DFT results

* tetragonal AgBiO2 (space group P4mm, No. 99), under 1.5 GPa pressure: AM05 volume 14.7 A^3/atom
* tetragonal Co3Ag3Sb2 (space group P4mm, No. 99): PW91 net spin moment 0.43 μB per atom